Q: What does HSE12s give for an ultrathin sheet of SnS2 (space group R-3m) (2 ML)?
A: The computed bandgap is 2.43 eV.
When SnS2 (P-3m1) is measured, the band gap is 2.27 eV (monolayer).

Task: estimate the HSEsol+SOC result for a slab model of the (101) surface of BaMg (t ≈ 12 Å, outermost Ba atoms replaced with Ca).
Answer: computed bandgap 0.00 eV

Q: What does DFT-PBEsol give for the (11-20) face of CoNiCuAl2 (space group P3m1) (3.9 Å thick layer)?
A: The computed bandgap is 0.00 eV.

Task: estimate the DFT-HSE06 result for the (11-20) face of Cr2AlC (space group R-3m) (7.0 Å thick layer).
Answer: computed bandgap 0.00 eV
Measurements on bulk Cr2AlC (MAX phase) find a band gap of 0 eV (metallic, no gap).

Task: estimate the DFT-HSE06 result for CaSnP2O8 (space group C2/m).
Answer: computed bandgap 5.51 eV

Q: What does DFT-HSE06 give for the (0 0 1) face of Au2Pd3Sn2 (space group C2/m) (13.1 Å thick layer)?
A: The computed bandgap is 0.00 eV.

Task: estimate the DFT-r2SCAN result for Ba2Zn4Si3GeO14 (space group Pm).
Answer: computed bandgap 3.78 eV

Q: What does rev-vdW-DF2 give for the (110) surface of HfZrAg (space group I4mm) (11.3 Å film)?
A: The computed bandgap is 0.00 eV.

Q: What does sX-LDA give for the (10-10) face of Ca3STe2 (space group P6_3/mmc) (11.0 Å thick layer) (remark: doubtful: the cells may differ in a second way, such as a distortion that only some of them made, so their differences needn't come from the stated change)?
A: The computed bandgap is 0.70 eV.

Task: estimate the HISS+SOC result for the (1 1 0) face of HfZrRuRh (space group F-43m) (6.9 Å thick layer).
Answer: computed bandgap 0.00 eV

Q: What does HISS give for Y3Rh2NiIn3 (space group P-62m)?
A: The computed bandgap is 0.00 eV.

Task: estimate the DFT-r2SCAN result for Y2Cu2Ga (space group Cmmm).
Answer: computed bandgap 0.00 eV